[MS1] ZnCuPdLa (space group R3m, no. 160): calculated band gap = 0.00 eV
[Stillinger-Weber (force field)] Hg3ZnSeTe3 (space group Pmm2), +2.4% biaxial strain in the (001) plane: energy relative to the unstrained structure = 6.277 meV per atom, average in-plane stress (tensile positive) = 1.334 GPa
[LDA] In2AlBSb4 (space group Amm2): density of states N(E) averaged over approximately EF ± 0.2 eV = 0.062 states/eV per atom
[r2SCAN] SnCdAgCuS4 (space group I-4, no. 82): frequency of the lowest Γ-point optical mode (negative values denote imaginary frequencies) = 44.31 cm-1
[HSE06] AlIn3As4 (space group P3m1, no. 156), ε_biax = +1.5% in the (0001) plane, all other strains zero: calculated minimum direct energy gap = 0.683 eV, energy relative to the unstrained structure = 5.508 meV per atom, average in-plane stress (tensile positive) = 2.106 GPa
[r2SCAN+D3(BJ)] α-beryllium oxide, biaxially strained by +2% in the (10-10) plane: energy relative to the unstrained structure = 8.021 meV per atom, average in-plane stress (tensile positive) = 9.717 GPa
[SevenNet-0 (machine-learned potential)] CuCaGe (space group P63/mmc, no. 194) (remark: doubtful: it relaxed to a cell whose proportions differ from the given one's by over 8%): enthalpy of formation = -0.46 eV/atom
[SCAN+rVV10] VPt2Se4Te2 (space group C2/m): density of states N(E) averaged over approximately EF ± 0.2 eV = 0.267 states/eV per atom, spin polarisation near the Fermi level = 21.30 %, highest spin magnetic moment among all atomic sites = 1.817 μB